DFT results

Formula	Space group	Case	Theory	Remark	Result	experimental value
γ-In2Se3	P61	-	r2SCAN+rVV10	-	formation enthalpy -0.7 eV per atom	In2Se3 (phase not stated): formation enthalpy -82 kcal/mol (298 K)
BaAl4Se7	Pc, No. 7	-	HSEsol, of the electrons alone, at long wavelengths	-	birefringence δ 0.052; refractive index n 2.314	-
TlLa2VMo2O12	C2/c, No. 15	-	PBEsol	-	bulk elastic modulus 84 GPa	-
AgMg2ScS4	Cmmm, No. 65	-	r2SCAN+rVV10	-	modulus of rigidity 40 GPa; Young's modulus of elasticity 104 GPa	-
Zr2C	P42/mnm	-	Meep, on r2SCAN	-	wire grid polarizer contrast ratio at 365 nm 24.4 dB; TM transmittance of the wire-grid polarizer at 365 nm 67 %	-
Cs2KTlF6	Fm-3m, No. 225	-	r2SCAN+rVV10	-	formation enthalpy -2.7 eV per atom	-
ordered Ge0.9Si0.1	I-4, No. 82	-	r2SCANh	-	calculated E_gap 1.0 eV	-
CoAuO2	R-3m, No. 166	-	r2SCAN+U	-	modulus of rigidity 77 GPa; Young's modulus of elasticity 205 GPa	-
LuCu4Sc3O4Se4	P4mm	temperature: 600, bands: hse06, doping: 21	Boltzmann transport at a constant relaxation time (r2SCAN's bands fitted to HSE06's, with spin-orbit coupling)	-	thermopower at 600 K for electron doping of 10²¹ cm⁻³ within the constant scattering time approximation -106 μV/K; conductivity mass for n-type doping of 10²¹ cm⁻³ at 600 K 1.38 m_e; n-type Fermi surface complexity factor N_v*K* (10²¹ cm⁻³, 600 K) 1.7; maximum n-type power factor at 600 K (τ = 10 fs) 25.6 μW/(cm K²); maximum n-type power factor along the best axis at 600 K (τ = 10 fs) 29.5 μW/(cm K²); ratio of the maximum n-type power factor along the best axis to the worst-axis power factor at the same carrier concentration and 600 K 1.3	-
Tl2HgS2	P-1, No. 2	-	r2SCAN+rVV10	-	bulk elastic modulus 24 GPa	-
W23Si44Bi8As2	C2/m	-	r²SCAN	-	calculated density 9.81 g/cm³; energy above the convex hull of competing phases 39 meV atom⁻¹; energy of cohesion 5.59 eV per atom; total density of states (TDOS) at E_F 0.10 per eV per atom	-
YNb3O6	R32, No. 155	-	HSE06	-	calculated E_gap 2.1 eV	-
beta-BFO	Pnma, No. 62	gap: HSE06, wavelength: 496, thickness: 200	r2SCAN+U	-	calculated Kane energy parameter of the lowest vertical band-to-band transition 0.19 eV	-
Mg4TiN4	P-1, No. 2	-	HSE06	-	calculated direct band gap 2.90 eV	-
CdIn	I41md	-	r²SCAN	-	width of the photon-energy interval showing hyperbolic behaviour 0.00 eV; C* (CIE L*C*h) 1; L* 94; red–green coordinate a* -1; b* color value (+ yellow, − blue) 0.0; minimum plasma frequency over polarization directions 7.09 eV	-
LiZn5N4	P-42m	-	G0W0 from r2SCAN	-	G0W0 quasiparticle lifetime of electrons 2 eV above the Fermi level 3.2 fs; G0W0 electron inelastic scattering length at 2 eV 2.3 nm; G0W0 electron inelastic scattering length at 5 eV 1.2 nm; quasihole lifetime at 2 eV from one-shot GW 1.0 fs; inelastic mean free path (IMFP) of 2 eV holes from G₀W₀ 0.3 nm	-
PbP	Fm-3m, No. 225	-	r2SCAN, from the Fermi surface	-	average plasma frequency 8.34 eV	-
(0001)-oriented Y4C2Se surface	R-3m, No. 166	-	r2SCAN+rVV10	-	surface energy per unit area 0.9 J/m²	-
LiBe2AlS4	Pna2_1, No. 33	-	r²SCAN	-	formation enthalpy -1.3 eV per atom	-
RaNiO(O2)	Cmc2_1, No. 36	-	r2SCAN+U	-	formation enthalpy -1.5 eV per atom	-
(321)-oriented Ta4W3Sn surface	Im-3m, No. 229	-	r2SCAN+rVV10	-	surface energy per unit area 3.1 J/m²	-
PdVB5P6O26	P2, No. 3	-	r²SCAN	-	magnetic moment 0.0 μB per atom	-
CuBS2	I-42d, No. 122	-	r²SCAN	-	modulus of rigidity 69 GPa; Young's modulus of elasticity 175 GPa	-
HgZn2PdO4	P2/m, No. 10	-	r²SCAN	-	calculated direct band gap 1.18 eV	-
Mg4Pt2H	I-42m, No. 121	-	PBEsol	-	formation enthalpy -0.6 eV per atom	-
Li3Be3As2P	P4/nmm, No. 129	temperature: 300	HSE06	-	phonon thermal conductivity in the direction of highest conductivity at 300 K from HSE06 Boltzmann transport calculations 9.34 W/mK; isotopically pure mean κ_L at 300 K (HSE06, BTE) 7.04 W/mK; relative contribution of four-phonon processes to the scattering of heat-carrying modes at 300 K, from the Boltzmann transport equation with HSE06 8.9 %; κ-weighted median phonon MFP (HSE06, BTE, 300 K) 15.9 nm; a-axis lattice thermal conductivity at 300 K (BTE, HSE06) 9.34 W/mK; lattice thermal conductivity along the b axis at 300 K from the Boltzmann transport equation with HSE06 9.34 W/mK	-
KBa3Ta4O12	Im-3m	-	r²SCAN	-	formation enthalpy -3.1 eV per atom	-
CaCu7O8	P4_2/m, No. 84	-	r2SCAN+U	-	formation enthalpy -1.1 eV per atom	-
Zr2FeNiSb2	I-42d, No. 122	-	r²SCAN	-	magnetic moment 0.0 μB per atom	-
(213)-oriented RuBe3 surface	I4/mmm, No. 139	-	r²SCAN	-	work function φ 4.7 eV	-
La4Tl3	I4/mmm, No. 139	-	r²SCAN	the magnetic order is undecided	largest site-resolved magnetic moment 0.35 μB; magnetisation μ_0M 0.11 T; absolute spin polarisation at the Fermi level 5 %; energy of the lowest non-ferromagnetic order relative to the ferromagnetic state 5 meV per magnetic atom	-
α-Cu3V2O8	P-1	-	r2SCAN+U	-	modulus of rigidity 34 GPa; Young's modulus of elasticity 90 GPa	-